With HSE, we obtain for N-site S in Ti3Zn3N (space group Fd-3m, #227) (1 in 4) a density of states within about 0.4 eV of the Fermi level of 0.492 states/eV per atom.
Calculations on Mo2W2ReS9Te (space group Cm) with DFT-LDA yield a density of states within about 0.4 eV of the Fermi level of 0.375 states/eV per atom and a largest spin moment on one atom of 0.001 μB.